Relaxed structures from a DFT study of MgCp2 adsorbed on bare Cu(100)

They can include metastable forms and reference structures, such as a clean host or a free molecule. Learned potentials proposed many of the starting structures, and made any amorphous part.

A slab (C10Cu64H10Mg), relaxed in r2SCAN+rVV10 with the first 32 atoms held:
85
Lattice="10.07 0 0 0 10.07 0 0 0 26" pbc="T T F"
Cu 1.259 1.259 5
Cu 3.776 1.259 5
Cu 6.294 1.259 5
Cu 8.811 1.259 5
Cu 1.259 3.776 5
Cu 3.776 3.776 5
Cu 6.294 3.776 5
Cu 8.811 3.776 5
Cu 1.259 6.294 5
Cu 3.776 6.294 5
Cu 6.294 6.294 5
Cu 8.811 6.294 5
Cu 1.259 8.811 5
Cu 3.776 8.811 5
Cu 6.294 8.811 5
Cu 8.811 8.811 5
Cu 0 0 6.78
Cu 2.518 0 6.78
Cu 5.035 0 6.78
Cu 7.553 0 6.78
Cu 0 2.518 6.78
Cu 2.518 2.518 6.78
Cu 5.035 2.518 6.78
Cu 7.553 2.518 6.78
Cu 0 5.035 6.78
Cu 2.518 5.035 6.78
Cu 5.035 5.035 6.78
Cu 7.553 5.035 6.78
Cu 0 7.553 6.78
Cu 2.518 7.553 6.78
Cu 5.035 7.553 6.78
Cu 7.553 7.553 6.78
Cu 1.256 8.811 8.528
Cu 8.786 8.811 8.543
Cu 6.296 1.243 8.556
Cu 1.26 1.289 8.586
Cu 3.757 1.266 8.587
Cu 8.829 1.271 8.584
Cu 1.269 3.777 8.598
Cu 3.752 3.776 8.597
Cu 6.299 3.776 8.553
Cu 8.845 3.776 8.59
Cu 1.259 6.264 8.591
Cu 3.755 6.286 8.589
Cu 6.295 6.31 8.556
Cu 8.83 6.282 8.586
Cu 3.786 8.811 8.554
Cu 6.288 8.811 8.575
Cu 5.021 0.001 10.307
Cu 7.554 0.001 10.308
Cu 5.074 2.511 10.28
Cu 7.537 2.516 10.287
Cu 5.073 5.041 10.28
Cu 7.536 5.036 10.286
Cu 2.498 7.591 10.311
Cu 5.021 7.551 10.307
Cu 7.554 7.552 10.308
Cu 10.06 7.585 10.291
Cu 2.498 10.033 10.308
Cu 10.06 10.04 10.287
Cu 2.56 2.477 10.407
Cu 10.054 2.494 10.401
Cu 2.559 5.072 10.412
Cu 10.051 5.057 10.403
Mg 1.113 8.833 12.401
C 1.84 2.643 12.466
C 0.458 3.012 12.458
C 2.615 3.837 12.469
C 0.385 4.437 12.456
C 1.722 4.944 12.462
H 2.216 1.657 12.708
H 9.707 2.352 12.721
H 3.68 3.891 12.65
H 9.569 5.008 12.716
H 1.995 5.966 12.685
H 0.343 6.675 14.433
H 2.941 7.383 14.377
C 0.726 7.684 14.408
C 2.095 8.056 14.379
C 10.021 8.869 14.441
C 2.165 9.471 14.394
C 0.839 9.973 14.434
H 3.072 10.058 14.403
H 0.556 0.944 14.484
H 8.943 8.921 14.477

A slab (C10Cu64H10Mg), relaxed in r2SCAN+rVV10 with the first 32 atoms held:
85
Lattice="10.07 0 0 0 10.07 0 0 0 26" pbc="T T F"
Cu 1.259 1.259 5
Cu 3.776 1.259 5
Cu 6.294 1.259 5
Cu 8.811 1.259 5
Cu 1.259 3.776 5
Cu 3.776 3.776 5
Cu 6.294 3.776 5
Cu 8.811 3.776 5
Cu 1.259 6.294 5
Cu 3.776 6.294 5
Cu 6.294 6.294 5
Cu 8.811 6.294 5
Cu 1.259 8.811 5
Cu 3.776 8.811 5
Cu 6.294 8.811 5
Cu 8.811 8.811 5
Cu 0 0 6.78
Cu 2.518 0 6.78
Cu 5.035 0 6.78
Cu 7.553 0 6.78
Cu 0 2.518 6.78
Cu 2.518 2.518 6.78
Cu 5.035 2.518 6.78
Cu 7.553 2.518 6.78
Cu 0 5.035 6.78
Cu 2.518 5.035 6.78
Cu 5.035 5.035 6.78
Cu 7.553 5.035 6.78
Cu 0 7.553 6.78
Cu 2.518 7.553 6.78
Cu 5.035 7.553 6.78
Cu 7.553 7.553 6.78
Cu 1.234 8.811 8.543
Cu 3.774 8.812 8.529
Cu 8.813 1.243 8.556
Cu 1.278 1.27 8.585
Cu 3.777 1.289 8.591
Cu 6.274 1.268 8.589
Cu 1.292 3.776 8.59
Cu 3.787 3.776 8.599
Cu 6.269 3.777 8.597
Cu 8.817 3.777 8.553
Cu 1.276 6.282 8.584
Cu 3.777 6.264 8.587
Cu 6.275 6.287 8.587
Cu 8.813 6.31 8.556
Cu 6.304 8.812 8.553
Cu 8.806 8.812 8.575
Cu 0.002 0.001 10.308
Cu 7.538 0.002 10.307
Cu 7.591 2.512 10.28
Cu 10.054 2.517 10.286
Cu 7.59 5.042 10.28
Cu 10.054 5.037 10.286
Cu 0.002 7.552 10.307
Cu 2.509 7.583 10.288
Cu 5.018 7.591 10.308
Cu 7.538 7.552 10.307
Cu 2.509 10.037 10.291
Cu 5.018 10.033 10.311
Cu 2.5 2.495 10.402
Cu 5.078 2.482 10.413
Cu 2.5 5.057 10.401
Cu 5.076 5.077 10.409
Mg 3.647 8.793 12.4
C 4.254 2.611 12.464
C 2.911 3.103 12.456
C 5.133 3.73 12.471
C 2.967 4.529 12.457
C 4.345 4.915 12.467
H 4.539 1.594 12.69
H 2.032 2.521 12.715
H 6.199 3.689 12.652
H 2.137 5.178 12.719
H 4.708 5.905 12.709
H 5.452 0.149 14.414
H 2.863 0.889 14.419
H 5.549 7.542 14.441
C 3.317 7.655 14.426
C 4.65 8.141 14.413
H 1.364 8.731 14.431
C 2.443 8.77 14.417
C 4.598 9.557 14.398
C 3.233 9.945 14.401
H 3.022 6.617 14.47

A slab (C10Cu64H10Mg), relaxed in r2SCAN+rVV10 with the first 32 atoms held:
85
Lattice="10.07 0 0 0 10.07 0 0 0 26" pbc="T T F"
Cu 1.259 1.259 5
Cu 3.776 1.259 5
Cu 6.294 1.259 5
Cu 8.811 1.259 5
Cu 1.259 3.776 5
Cu 3.776 3.776 5
Cu 6.294 3.776 5
Cu 8.811 3.776 5
Cu 1.259 6.294 5
Cu 3.776 6.294 5
Cu 6.294 6.294 5
Cu 8.811 6.294 5
Cu 1.259 8.811 5
Cu 3.776 8.811 5
Cu 6.294 8.811 5
Cu 8.811 8.811 5
Cu 0 0 6.78
Cu 2.518 0 6.78
Cu 5.035 0 6.78
Cu 7.553 0 6.78
Cu 0 2.518 6.78
Cu 2.518 2.518 6.78
Cu 5.035 2.518 6.78
Cu 7.553 2.518 6.78
Cu 0 5.035 6.78
Cu 2.518 5.035 6.78
Cu 5.035 5.035 6.78
Cu 7.553 5.035 6.78
Cu 0 7.553 6.78
Cu 2.518 7.553 6.78
Cu 5.035 7.553 6.78
Cu 7.553 7.553 6.78
Cu 8.812 1.249 8.562
Cu 1.263 1.263 8.577
Cu 3.775 1.27 8.586
Cu 6.291 1.262 8.575
Cu 1.27 3.778 8.585
Cu 3.777 3.777 8.61
Cu 6.282 3.778 8.587
Cu 8.811 3.777 8.561
Cu 1.264 6.289 8.58
Cu 3.776 6.283 8.586
Cu 6.289 6.29 8.578
Cu 8.812 6.303 8.562
Cu 1.25 8.812 8.563
Cu 3.776 8.812 8.561
Cu 6.304 8.811 8.561
Cu 8.812 8.812 8.576
Cu 0.003 0.004 10.311
Cu 7.549 0.004 10.311
Cu 2.495 2.498 10.347
Cu 5.059 2.492 10.341
Cu 7.571 2.515 10.296
Cu 10.052 2.517 10.296
Cu 7.57 5.038 10.298
Cu 10.052 5.037 10.299
Cu 0.003 7.55 10.311
Cu 7.549 7.55 10.311
Cu 2.516 7.571 10.298
Cu 5.037 7.572 10.295
Cu 2.515 10.054 10.299
Cu 5.038 10.052 10.296
Cu 2.498 5.053 10.353
Cu 5.055 5.059 10.35
C 4.012 2.576 12.827
H 1.773 2.705 12.833
C 2.733 3.205 12.789
C 5.006 3.596 12.822
C 2.937 4.618 12.76
C 4.344 4.859 12.78
H 2.162 5.374 12.801
H 4.82 5.83 12.822
H 4.192 1.511 12.871
H 6.076 3.443 12.863
Mg 3.77 3.816 14.812
C 2.719 4.521 16.737
C 4.036 5.049 16.739
H 1.805 5.097 16.719
H 4.301 6.096 16.722
H 1.983 2.416 16.81
C 4.189 2.759 16.816
C 2.813 3.106 16.784
C 4.945 3.96 16.788
H 6.022 4.033 16.815
H 4.59 1.758 16.869

A slab (C10Cu64H10Mg), relaxed in r2SCAN+rVV10 with the first 32 atoms held:
85
Lattice="10.07 0 0 0 10.07 0 0 0 26" pbc="T T F"
Cu 1.259 1.259 5
Cu 3.776 1.259 5
Cu 6.294 1.259 5
Cu 8.811 1.259 5
Cu 1.259 3.776 5
Cu 3.776 3.776 5
Cu 6.294 3.776 5
Cu 8.811 3.776 5
Cu 1.259 6.294 5
Cu 3.776 6.294 5
Cu 6.294 6.294 5
Cu 8.811 6.294 5
Cu 1.259 8.811 5
Cu 3.776 8.811 5
Cu 6.294 8.811 5
Cu 8.811 8.811 5
Cu 0 0 6.78
Cu 2.518 0 6.78
Cu 5.035 0 6.78
Cu 7.553 0 6.78
Cu 0 2.518 6.78
Cu 2.518 2.518 6.78
Cu 5.035 2.518 6.78
Cu 7.553 2.518 6.78
Cu 0 5.035 6.78
Cu 2.518 5.035 6.78
Cu 5.035 5.035 6.78
Cu 7.553 5.035 6.78
Cu 0 7.553 6.78
Cu 2.518 7.553 6.78
Cu 5.035 7.553 6.78
Cu 7.553 7.553 6.78
Cu 1.283 1.26 8.543
Cu 8.814 1.259 8.529
Cu 3.781 1.259 8.575
Cu 6.284 1.259 8.553
Cu 1.241 3.789 8.585
Cu 3.774 3.76 8.556
Cu 6.313 3.784 8.587
Cu 8.811 3.807 8.587
Cu 1.226 6.295 8.59
Cu 3.77 6.294 8.553
Cu 6.318 6.294 8.596
Cu 8.801 6.295 8.598
Cu 1.24 8.801 8.586
Cu 3.774 8.827 8.556
Cu 6.314 8.803 8.588
Cu 8.811 8.782 8.591
Cu 0.009 0.035 10.293
Cu 2.516 0 10.308
Cu 7.571 0.039 10.309
Cu 0.009 2.489 10.29
Cu 2.515 2.518 10.308
Cu 5.049 2.519 10.306
Cu 7.571 2.481 10.306
Cu 2.534 5.034 10.287
Cu 4.997 5.028 10.28
Cu 2.533 7.554 10.286
Cu 4.996 7.559 10.28
Cu 5.049 10.068 10.307
Cu 0.017 5.015 10.402
Cu 7.512 4.995 10.406
Cu 0.018 7.577 10.404
Cu 7.508 7.591 10.411
Mg 8.943 1.278 12.402
C 8.253 5.161 12.462
C 9.625 5.564 12.458
C 7.449 6.336 12.467
C 9.663 6.991 12.459
C 8.314 7.465 12.464
H 6.382 6.363 12.646
H 7.901 4.166 12.699
H 0.392 4.925 12.722
H 0.463 7.584 12.723
H 8.015 8.479 12.691
H 6.976 2.584 14.348
H 7.019 9.976 14.345
C 9.241 0.135 14.428
C 7.886 0.551 14.363
C 7.863 1.967 14.366
C 9.204 2.427 14.432
H 1.063 1.311 14.53
C 10.054 1.294 14.469
H 9.519 3.458 14.48
H 9.591 9.184 14.47

A slab (C10Cu64H10Mg), relaxed in r2SCAN+rVV10 with the first 32 atoms held:
85
Lattice="10.07 0 0 0 10.07 0 0 0 26" pbc="T T F"
Cu 1.259 1.259 5
Cu 3.776 1.259 5
Cu 6.294 1.259 5
Cu 8.811 1.259 5
Cu 1.259 3.776 5
Cu 3.776 3.776 5
Cu 6.294 3.776 5
Cu 8.811 3.776 5
Cu 1.259 6.294 5
Cu 3.776 6.294 5
Cu 6.294 6.294 5
Cu 8.811 6.294 5
Cu 1.259 8.811 5
Cu 3.776 8.811 5
Cu 6.294 8.811 5
Cu 8.811 8.811 5
Cu 0 0 6.78
Cu 2.518 0 6.78
Cu 5.035 0 6.78
Cu 7.553 0 6.78
Cu 0 2.518 6.78
Cu 2.518 2.518 6.78
Cu 5.035 2.518 6.78
Cu 7.553 2.518 6.78
Cu 0 5.035 6.78
Cu 2.518 5.035 6.78
Cu 5.035 5.035 6.78
Cu 7.553 5.035 6.78
Cu 0 7.553 6.78
Cu 2.518 7.553 6.78
Cu 5.035 7.553 6.78
Cu 7.553 7.553 6.78
Cu 3.752 6.294 8.543
Cu 6.291 6.294 8.528
Cu 1.265 1.259 8.553
Cu 3.81 1.259 8.59
Cu 6.304 1.26 8.599
Cu 8.787 1.259 8.597
Cu 6.295 3.747 8.59
Cu 1.261 3.792 8.556
Cu 3.795 3.765 8.585
Cu 8.791 3.769 8.589
Cu 1.254 6.294 8.575
Cu 8.821 6.294 8.553
Cu 1.261 8.796 8.556
Cu 3.794 8.824 8.585
Cu 6.295 8.841 8.588
Cu 8.792 8.819 8.588
Cu 2.502 -0.001 10.286
Cu 0.039 2.524 10.28
Cu 2.502 2.519 10.286
Cu 2.519 5.035 10.308
Cu 10.056 5.034 10.307
Cu 5.026 5.068 10.291
Cu 7.535 5.074 10.31
Cu 5.026 7.522 10.289
Cu 7.534 7.515 10.309
Cu 2.519 7.553 10.308
Cu 10.056 7.554 10.307
Cu 0.038 10.064 10.28
Cu 5.017 2.54 10.402
Cu 7.595 2.557 10.412
Cu 5.018 10.049 10.402
Cu 7.594 10.031 10.409
Mg 6.159 6.303 12.401
C 6.838 0.116 12.465
C 5.47 0.533 12.457
C 7.654 1.282 12.471
C 5.447 1.961 12.457
C 6.801 2.421 12.466
H 8.72 1.299 12.651
H 4.582 2.563 12.718
H 7.109 3.431 12.695
H 7.178 9.187 12.701
H 4.625 9.973 12.718
H 5.451 4.135 14.448
H 8.019 4.938 14.406
C 5.795 5.158 14.416
C 7.15 5.579 14.395
C 4.976 6.314 14.431
C 7.167 6.996 14.398
C 5.823 7.45 14.421
H 8.052 7.616 14.412
H 3.897 6.327 14.456
H 5.503 8.48 14.458

A slab (C10Cu64H10Mg), relaxed in rev-vdW-DF2 with the first 32 atoms held:
85
Lattice="10.204 0 0 0 10.204 0 0 0 26.3458" pbc="T T F"
Cu 1.276 1.276 5.066
Cu 3.826 1.276 5.066
Cu 6.378 1.276 5.066
Cu 8.928 1.276 5.066
Cu 1.276 3.826 5.066
Cu 3.826 3.826 5.066
Cu 6.378 3.826 5.066
Cu 8.928 3.826 5.066
Cu 1.276 6.378 5.066
Cu 3.826 6.378 5.066
Cu 6.378 6.378 5.066
Cu 8.928 6.378 5.066
Cu 1.276 8.928 5.066
Cu 3.826 8.928 5.066
Cu 6.378 8.928 5.066
Cu 8.928 8.928 5.066
Cu 0 0 6.87
Cu 2.551 0 6.87
Cu 5.102 0 6.87
Cu 7.653 0 6.87
Cu 0 2.551 6.87
Cu 2.551 2.551 6.87
Cu 5.102 2.551 6.87
Cu 7.653 2.551 6.87
Cu 0 5.102 6.87
Cu 2.551 5.102 6.87
Cu 5.102 5.102 6.87
Cu 7.653 5.102 6.87
Cu 0 7.653 6.87
Cu 2.551 7.653 6.87
Cu 5.102 7.653 6.87
Cu 7.653 7.653 6.87
Cu 1.276 1.277 8.684
Cu 3.828 1.282 8.691
Cu 6.375 1.278 8.687
Cu 8.928 1.268 8.676
Cu 1.283 3.828 8.693
Cu 3.827 3.829 8.711
Cu 6.37 3.828 8.693
Cu 8.929 3.826 8.674
Cu 1.278 6.376 8.686
Cu 3.828 6.37 8.694
Cu 6.373 6.374 8.689
Cu 8.928 6.386 8.675
Cu 1.268 8.93 8.675
Cu 3.827 8.93 8.674
Cu 6.385 8.93 8.676
Cu 8.929 8.929 8.686
Cu 0.003 0.003 10.448
Cu 7.651 0.003 10.447
Cu 10.193 2.549 10.436
Cu 7.666 2.55 10.435
Cu 7.668 5.103 10.435
Cu 10.191 5.104 10.436
Cu 0.003 7.651 10.447
Cu 2.549 7.67 10.431
Cu 5.104 7.669 10.435
Cu 7.651 7.651 10.446
Cu 2.55 10.193 10.436
Cu 5.103 10.194 10.439
Cu 2.535 2.533 10.456
Cu 5.115 2.536 10.466
Cu 2.534 5.119 10.468
Cu 5.117 5.114 10.478
C 4.83 3.236 13.045
C 4.746 4.663 12.994
C 3.361 5.023 13.028
H 5.588 5.356 13.012
H 2.966 6.039 13.043
C 3.501 2.717 13.109
H 5.75 2.652 13.078
H 1.508 3.756 13.138
C 2.594 3.82 13.099
H 3.229 1.664 13.161
Mg 3.867 3.966 15.081
H 6.151 4.712 16.947
H 4.021 6.375 16.934
C 5.106 4.413 16.989
C 3.984 5.289 16.983
H 5.229 2.178 17.13
C 3.198 3.129 17.137
C 4.62 3.077 17.085
C 2.805 4.496 17.074
H 1.784 4.87 17.108
H 2.53 2.275 17.229

A slab (C10Cu64H10Mg), relaxed in vdW-DF2 with the first 32 atoms held:
85
Lattice="10.6168 0 0 0 10.6168 0 0 0 27.4118" pbc="T T F"
Cu 1.327 1.327 5.271
Cu 3.981 1.327 5.271
Cu 6.636 1.327 5.271
Cu 9.289 1.327 5.271
Cu 1.327 3.981 5.271
Cu 3.981 3.981 5.271
Cu 6.636 3.981 5.271
Cu 9.289 3.981 5.271
Cu 1.327 6.636 5.271
Cu 3.981 6.636 5.271
Cu 6.636 6.636 5.271
Cu 9.289 6.636 5.271
Cu 1.327 9.289 5.271
Cu 3.981 9.289 5.271
Cu 6.636 9.289 5.271
Cu 9.289 9.289 5.271
Cu 0 0 7.148
Cu 2.655 0 7.148
Cu 5.308 0 7.148
Cu 7.963 0 7.148
Cu 0 2.655 7.148
Cu 2.655 2.655 7.148
Cu 5.308 2.655 7.148
Cu 7.963 2.655 7.148
Cu 0 5.308 7.148
Cu 2.655 5.308 7.148
Cu 5.308 5.308 7.148
Cu 7.963 5.308 7.148
Cu 0 7.963 7.148
Cu 2.655 7.963 7.148
Cu 5.308 7.963 7.148
Cu 7.963 7.963 7.148
Cu 1.326 1.326 9.032
Cu 3.982 1.329 9.037
Cu 6.637 1.326 9.033
Cu 9.29 1.323 9.029
Cu 1.328 3.982 9.036
Cu 3.982 3.981 9.049
Cu 6.635 3.982 9.036
Cu 9.29 3.982 9.029
Cu 1.326 6.637 9.033
Cu 3.982 6.635 9.036
Cu 6.637 6.637 9.033
Cu 9.29 6.64 9.03
Cu 1.323 9.289 9.029
Cu 3.982 9.29 9.029
Cu 6.64 9.29 9.029
Cu 9.29 9.29 9.035
Cu 0.001 0.001 10.859
Cu 7.962 0.001 10.859
Cu 2.641 2.643 10.852
Cu 5.322 2.643 10.852
Cu 7.971 2.653 10.853
Cu 10.609 2.653 10.853
Cu 2.644 5.321 10.853
Cu 5.319 5.321 10.853
Cu 7.97 5.31 10.854
Cu 10.611 5.31 10.854
Cu 0.001 7.962 10.859
Cu 2.653 7.969 10.854
Cu 5.31 7.969 10.854
Cu 7.962 7.962 10.859
Cu 2.653 10.609 10.853
Cu 5.31 10.609 10.853
H 3.87 1.592 13.959
C 3.92 2.671 13.973
H 6.125 3.077 13.954
H 1.761 3.277 13.973
C 5.114 3.457 13.966
C 2.803 3.563 13.978
C 4.734 4.836 13.968
C 3.306 4.902 13.975
H 5.409 5.68 13.963
H 2.712 5.803 13.975
Mg 3.985 3.881 16.012
H 5.092 1.85 18.024
H 2.419 2.203 18.044
C 4.578 2.798 18.013
C 3.162 2.985 18.023
C 5.193 4.087 18.017
H 6.254 4.283 18.033
C 2.902 4.39 18.034
C 4.158 5.071 18.03
H 1.929 4.855 18.065
H 4.299 6.14 18.058

A slab (C10Cu64H10Mg), relaxed in rev-vdW-DF2 with the first 32 atoms held:
85
Lattice="10.204 0 0 0 10.204 0 0 0 26.3458" pbc="T T F"
Cu 1.276 1.276 5.066
Cu 3.826 1.276 5.066
Cu 6.378 1.276 5.066
Cu 8.928 1.276 5.066
Cu 1.276 3.826 5.066
Cu 3.826 3.826 5.066
Cu 6.378 3.826 5.066
Cu 8.928 3.826 5.066
Cu 1.276 6.378 5.066
Cu 3.826 6.378 5.066
Cu 6.378 6.378 5.066
Cu 8.928 6.378 5.066
Cu 1.276 8.928 5.066
Cu 3.826 8.928 5.066
Cu 6.378 8.928 5.066
Cu 8.928 8.928 5.066
Cu 0 0 6.87
Cu 2.551 0 6.87
Cu 5.102 0 6.87
Cu 7.653 0 6.87
Cu 0 2.551 6.87
Cu 2.551 2.551 6.87
Cu 5.102 2.551 6.87
Cu 7.653 2.551 6.87
Cu 0 5.102 6.87
Cu 2.551 5.102 6.87
Cu 5.102 5.102 6.87
Cu 7.653 5.102 6.87
Cu 0 7.653 6.87
Cu 2.551 7.653 6.87
Cu 5.102 7.653 6.87
Cu 7.653 7.653 6.87
Cu 6.375 6.377 8.639
Cu 1.28 1.276 8.664
Cu 3.857 1.276 8.697
Cu 6.389 1.276 8.706
Cu 8.903 1.276 8.709
Cu 1.277 3.842 8.666
Cu 3.845 3.814 8.696
Cu 6.378 3.797 8.699
Cu 8.909 3.819 8.699
Cu 1.271 6.378 8.684
Cu 3.803 6.378 8.655
Cu 8.939 6.377 8.663
Cu 1.277 8.914 8.666
Cu 3.845 8.941 8.695
Cu 8.909 8.936 8.698
Cu 6.379 8.957 8.697
Cu 0.036 2.558 10.415
Cu 2.536 2.553 10.421
Cu 2.552 5.102 10.442
Cu 5.093 5.129 10.425
Cu 7.637 5.139 10.444
Cu 10.191 5.101 10.443
Cu 5.093 7.626 10.423
Cu 7.638 7.615 10.443
Cu 2.552 7.654 10.442
Cu 10.191 7.654 10.442
Cu 0.037 10.197 10.415
Cu 2.536 10.203 10.421
Cu 5.086 2.567 10.529
Cu 7.692 2.591 10.54
Cu 5.087 10.186 10.528
Cu 7.692 10.161 10.538
Mg 6.261 6.383 12.523
C 6.942 0.124 12.62
C 5.567 0.54 12.595
C 7.757 1.295 12.641
C 5.542 1.973 12.596
C 6.901 2.436 12.621
H 8.831 1.313 12.82
H 4.671 2.573 12.872
H 7.207 3.454 12.858
H 7.283 9.323 12.865
H 4.718 10.113 12.872
H 5.448 4.197 14.547
C 5.794 5.228 14.532
H 3.882 6.394 14.481
C 4.969 6.385 14.509
C 5.814 7.527 14.542
H 8.028 5.011 14.632
C 7.152 5.654 14.576
C 7.164 7.077 14.583
H 8.051 7.705 14.644
H 5.487 8.564 14.568

A slab (C10Cu64H10Mg), relaxed in vdW-DF2 with the first 32 atoms held:
85
Lattice="10.6168 0 0 0 10.6168 0 0 0 27.4118" pbc="T T F"
Cu 1.327 1.327 5.271
Cu 3.981 1.327 5.271
Cu 6.636 1.327 5.271
Cu 9.289 1.327 5.271
Cu 1.327 3.981 5.271
Cu 3.981 3.981 5.271
Cu 6.636 3.981 5.271
Cu 9.289 3.981 5.271
Cu 1.327 6.636 5.271
Cu 3.981 6.636 5.271
Cu 6.636 6.636 5.271
Cu 9.289 6.636 5.271
Cu 1.327 9.289 5.271
Cu 3.981 9.289 5.271
Cu 6.636 9.289 5.271
Cu 9.289 9.289 5.271
Cu 0 0 7.148
Cu 2.655 0 7.148
Cu 5.308 0 7.148
Cu 7.963 0 7.148
Cu 0 2.655 7.148
Cu 2.655 2.655 7.148
Cu 5.308 2.655 7.148
Cu 7.963 2.655 7.148
Cu 0 5.308 7.148
Cu 2.655 5.308 7.148
Cu 5.308 5.308 7.148
Cu 7.963 5.308 7.148
Cu 0 7.963 7.148
Cu 2.655 7.963 7.148
Cu 5.308 7.963 7.148
Cu 7.963 7.963 7.148
Cu 1.329 1.327 9.011
Cu 4.014 1.327 9.05
Cu 1.329 3.996 9.01
Cu 4.003 3.97 9.049
Cu 9.267 3.977 9.048
Cu 1.322 6.636 9.03
Cu 3.959 6.636 9.003
Cu 6.632 6.636 8.976
Cu 9.301 6.635 9.008
Cu 1.33 9.275 9.009
Cu 4.004 9.3 9.049
Cu 9.267 9.293 9.048
Cu 6.65 1.325 9.075
Cu 9.259 1.327 9.071
Cu 6.636 3.95 9.051
Cu 6.636 9.319 9.056
Cu 0.041 2.668 10.828
Cu 2.636 2.658 10.835
Cu 5.298 5.337 10.846
Cu 0.042 10.603 10.827
Cu 2.635 10.613 10.834
Cu 5.281 2.679 10.926
Cu 8.014 2.724 10.942
Cu 2.651 5.309 10.852
Cu 10.607 5.31 10.852
Cu 7.948 5.356 10.865
Cu 5.298 7.929 10.851
Cu 7.949 7.91 10.868
Cu 2.651 7.962 10.852
Cu 10.606 7.962 10.853
Cu 8.02 10.543 10.942
Cu 5.277 10.59 10.93
Mg 6.527 6.614 12.945
C 7.189 0.146 13.245
C 5.837 0.624 13.194
C 5.879 2.055 13.187
C 7.258 2.454 13.229
C 8.055 1.274 13.281
H 4.956 0.034 13.411
H 9.124 1.243 13.424
H 5.036 2.699 13.399
H 7.612 3.453 13.431
H 7.483 9.744 13.437
H 4.111 6.545 14.904
C 5.19 6.577 14.942
H 5.753 4.413 15.006
C 6.059 5.448 14.986
C 7.362 7.353 15.048
C 5.993 7.754 14.98
H 5.628 8.77 14.994
H 8.292 5.319 15.129
C 7.403 5.926 15.051
H 8.216 8.009 15.125
